DFT results

With DFT (r2SCAN), we obtain for AuCa3Ge3 in C2/m, no. 12 a heat of formation of -0.8 eV per atom.
With DFT (r2SCAN), we obtain for Ra3Y2Cu2PtO10 in C2/m a heat of formation of -2.3 eV per atom.
Calculations on SnPd6Hf in P4/mmm, no. 123 with DFT (r2SCAN) yield a heat of formation of -0.7 eV per atom.
With r2SCAN+U, we obtain for Fe2CoCeO6 in Pnn2, no. 34 a heat of formation of -2.1 eV per atom.
Calculations on CrTiAs in Pnma, no. 62 with DFT (r2SCAN) yield a heat of formation of -0.7 eV per atom.
Calculations on In3CuPt4Ba2 in P-4m2, no. 115 with DFT (r2SCAN) yield a heat of formation of -0.7 eV per atom.
With DFT (r2SCAN), we obtain for Zn5Rh4Ge in C2/m, no. 12 a heat of formation of -0.4 eV per atom.
With DFT (r2SCAN), we obtain for Ni12FeTi3 in P4/mmm, no. 123 a heat of formation of -0.4 eV per atom.
With DFT (r2SCAN), we obtain for Sn4NiCa in Cmcm, no. 63 a heat of formation of -0.3 eV per atom.
With DFT (r2SCAN), we obtain for YV6Sn2Ge4 in P6/mmm a heat of formation of -0.4 eV per atom.
With r2SCAN+U, we obtain for CuMnSe2O8 in C2/m, no. 12 a heat of formation of -1.0 eV per atom.
With DFT (r2SCAN), we obtain for Pd4Sr4O11 in P1, no. 1 a heat of formation of -1.6 eV per atom.
With r2SCAN+rVV10, we obtain for V7Se12 in C2/m, no. 12 a heat of formation of -0.9 eV per atom.
With DFT (r2SCAN), we obtain for ZnAu5La in I-4m2, no. 119 a heat of formation of -0.5 eV per atom.
Calculations on C8H4F4N2O in P-1 with r2SCAN+rVV10 yield a heat of formation of -0.6 eV per atom.
With DFT (r2SCAN), we obtain for palladium diarsenide (PdAs2) in C2/c, no. 15 a heat of formation of -0.3 eV per atom.
Calculations on Sr2CN2BrCl in Cm, no. 8 with DFT (r2SCAN) yield a heat of formation of -1.7 eV per atom.
Calculations on CoLaN3 in P-1, no. 2 with DFT (r2SCAN) yield a heat of formation of -0.6 eV per atom.
Calculations on Co2SmB2 in I4/mmm, no. 139 with DFT (r2SCAN) yield a heat of formation of -0.5 eV per atom.
Calculations on VCr2O6 in Pbcn, no. 60 with r2SCAN+U yield a heat of formation of -2.2 eV per atom.
With r2SCAN+rVV10, we obtain for Hg2CeI8 in C2/m, no. 12 a heat of formation of -0.7 eV per atom.
Calculations on Ba3FeSb2O6 in C2/m with r2SCAN+U yield a heat of formation of -2.1 eV per atom.
With DFT (r2SCAN), we obtain for PbAgAsO4 in P-1, no. 2 a heat of formation of -1.2 eV per atom.
Calculations on RuMgSb in Pnma, no. 62 with DFT (r2SCAN) yield a heat of formation of -0.3 eV per atom.
With r2SCAN+rVV10, we obtain for Cs3Pu2Br5Cl2 in I4/mmm a heat of formation of -2.0 eV per atom.
With r2SCAN+rVV10, we obtain for CsAgHfBr6 in P-31c a heat of formation of -1.4 eV per atom.
Calculations on Ni6V in R-3m, no. 166 with DFT (r2SCAN) yield a heat of formation of 0.0 eV per atom.
With r2SCAN+U, we obtain for NpFr3F7 in Cm, no. 8 a heat of formation of -3.4 eV per atom.
With DFT (r2SCAN), we obtain for Y2Rh3Zn in R-3m a heat of formation of -0.8 eV per atom.
With r2SCAN+rVV10, we obtain for Bi3In2La in Cmmm, no. 65 a heat of formation of -0.3 eV per atom.
Calculations on Ga2ZnPt5 in Cmmm, no. 65 with DFT (r2SCAN) yield a heat of formation of -0.6 eV per atom.
Calculations on RaPdF4 in Cmc21 with DFT (r2SCAN) yield a heat of formation of -2.8 eV per atom.